| Formula | Space group | Case | Method | Remark | Result |
|---|---|---|---|---|---|
| wurtzite Al0.75Sc0.25N:Hf with 6.25% cation-site substitution and 2.08% of cation sites vacant for charge compensation | - | (0001) film, -2% biaxial strain, one Al32Sc12Hf3N48 SQS | r2SCAN+rVV10 | not checked against measurements | ε⊥^S (static, E ⊥ c) 9.28; c-axis static dielectric constant, strain-clamped 13.65 |
| amorphous Si3N4, surface groups: 4.3 NH2/nm² + 4.3 NH/nm² | - | HfCl4 adsorbed on a full inhibitor layer of methanesulfonic acid (bound by MeSO3H + NH2* → CH3SO3* + NH3; 3.4 per nm²), less one molecule per cell,, 1.16 nm² periodic slab, gas held at 10 Pa | transition-state theory on ωB97M-V//r2SCAN+rVV10 | not checked against measurements; a better pose may have been missed; one patch of a glass that a learned potential made; the slab has a lower form; with estimated vibrations | log10 θ_mol,eq (fractional, non-reactive) at 250 °C -1.0 |
| bare Si(100) in the p(2×2) buckled-dimer reconstruction | - | C atom (bonded to 3 H and Al; one of 2 alike) of intact adsorbed AlMe2(OiPr), coverage 0.85 × 10¹⁴ cm⁻² | r2SCAN+rVV10 | at best metastable, as a reacted form is lower | min. C-H bond distance 1.09 Å; d_max(C–H) 1.10 Å; bond length d(C-Al) 1.96 Å; vertical offset Δz from the highest non-H atom of the pre-adsorption surface 3.1 Å |
| BN(CH3)2* → N(CH3)2* + B* on Mo(111) | - | - | RPBE//rev-vdW-DF2 | not checked against measurements | reaction energy with each species adsorbed separately 0.34 eV |
| O-deficient, Y-doped monoclinic Hf0.5Zr0.5O2 (P21/c), 6.25% of cation sites holding Y and 1.56% of O sites empty for charge neutrality | - | zero stress, one Hf15Zr15Y2O63 special quasirandom structure (SQS) | LDA | - | one third of the trace of the static dielectric tensor at fixed strain 18.0; smallest eigenvalue of the static εr tensor at zero strain change 15.2; intermediate principal static dielectric constant at constant strain 18.6; largest principal static relative permittivity ε^S 20.3 |
| clean Cu(111) | - | ordered monolayer of the sulfonic acid C10H5F17O3S (R-SO3H → RSO3* + ½ H2, R = 1H,1H,2H,2H-perfluorodecyl), molecules packed at 3.64 per nm², 2 to a cell | BEEF-vdW on rev-vdW-DF2 geometries | not checked against measurements | grafting energy per molecule from the vapour onto the ungrafted surface (favourable when negative) -1.59 eV; substrate work function before coating 4.97 eV |
| Li-Ti co-doped wurtzite AlN with 4.17% Li and 8.33% Ti on the cation sites | - | zero stress, one Al42Ti4Li2N48 special quasirandom structure (SQS) | PBEsol | not checked against measurements | lattice constant a 3.137 Å; lattice constant c 4.980 Å |
| adsorption structure of CH3 on unterminated cubic TaN(100), distorted | - | associative (non-dissociative) adsorption at 0.65 nm⁻² | rev-vdW-DF2 | the same calculation in r2SCAN+rVV10 missed its lab check; the thin slab distorts; the surface is metastable, as it has a lower form | ΔE_ads (negative means binding) -2.58 eV |
| Lu-doped wurtzite Ga0.75Sc0.25N with Lu on 8.33% of cation sites | - | zero stress, one Ga32Sc12Lu4N48 special quasirandom structure (SQS) | HSE06 on r2SCAN+rVV10 geometries | this method missed its lab check | computed band-gap energy (counting any defect levels) 3.56 eV |
| wurtzite gallium nitride | P63mc, No. 186 | manganese substitutional on gallium (Mn(Ga)), overall spin moment 4 μB when the defect charge is 0, 5 μB when it is -1 | HISS | such values missed their lab check | vertical photoluminescence energy for electron capture at charge 0 1.56 eV; vertical photoionization energy for electron emission from charge state -1 3.08 eV; Eem for hole capture at q = -1 (vertical, if radiative) 0.98 eV; vertical valence-band-to-defect transition energy, initial charge 0 2.49 eV |
| a-TiO2 with a surface OH coverage of 4.1 per nm² | - | HfCl4 adsorbed on a full inhibitor layer of bis(dimethylamino)dimethylsilane (bound by SiMe2(NMe2)2 + H* → SiC4H12N* + C2H7N; 2.0 per nm²), less one molecule per cell,, 1.46 nm² periodic slab, gas held at 10 Pa | transition-state theory on rev-vdW-DF2//r2SCAN+rVV10 | not checked against measurements; one patch of a glass that a learned potential made; with estimated vibrations | log10 θ_mol,eq (fractional, non-reactive) at 250 °C 0.0 |
| Ir(111) with adsorbed Ir(CH2CHCHCH2) | - | - | rev-vdW-DF2 | this method missed its lab check | formation energy (reference species: Ir(s), CH4(g), H2(g)) 3.75 eV |